DFT results

With PBEsol+DMFT, we obtain for ZnCuNiSr in R3m, #160 a max. long-lived d moment (PM state) of 0.051 μB, a max. instantaneous d moment of 0.877 μB and a mass enhancement factor of 1.133.
Calculations on NbSrS3 in Pm-3m, #221 with r2SCAN+SOC yield an enthalpy of formation of -1.6 eV per atom.
With r²SCAN, we obtain for A15 SnTa3 an a-axis lattice constant of 5.293 Å, a density of 14.81 g/cc and a mean distance to the closest neighbouring atom of 2.725 Å. Measurements on SnTa3 (Pm-3n) find a = 5.28 Å (A15).
With PBEsol, we obtain for Pt9Zr2Mg in P4/mmm, #123 (at the lattice parameters of MgTi2Pt9) a DOS near E_F (about ±0.4 eV) of 0.477 states/eV per atom.